DFT results

amorphous In2O3, In atom (bonded to 5 O and 1 H; to 5 O without the defect; 1.87 Å from the defect) at interstitial H (charge -1; as H on metal; nearest metals In at 1.9 Å, In at 1.9 Å, In at 2.7 Å, In at 2.7 Å and In at 3.4 Å)
functional: r²SCAN
remark: not checked against measurements; a learned potential made the glass; usually not the lowest form at this charge; includes a lasting rearrangement of the glass; without the cell's charged background, about 0.2 eV higher per unit of positive charge; with the core hole its sign may differ
In 1s BE shift (initial state only) vs. mean In BE of the defect-free film: 0.56 eV
initial-state chemical shift of the In 1s XPS binding energy from the same atom's defect-free value: 0.31 eV

amorphous In-Ga-Zn oxide (In:Ga:Zn = 4:2:3), In atom (with a share of the trapped electrons; neighbours O at 2.09, 2.20, 2.20 and 2.33 Å; nearest metal In at 2.75 Å; 2.15 Å from the defect) at an O vacancy holding one H (charge -1; as H on metal; the missing O was bonded to 3 In; nearest metals In at 1.7 Å, In at 2.1 Å, In at 2.3 Å, Ga at 3.0 Å and Zn at 3.1 Å)
functional: r²SCAN
remark: not checked against measurements; a learned potential made the glass; it may ionize in a larger cell; metals trap two of the electrons, and in HSE06 such forms are almost never as stable as charge +1; without the cell's charged background, about 0.2 eV higher per unit of positive charge; with the core hole its sign may differ
In 1s BE shift (initial state only) vs. mean In BE of the defect-free film: 0.07 eV
initial-state chemical shift of the In 1s XPS binding energy from the same atom's defect-free value: 0.07 eV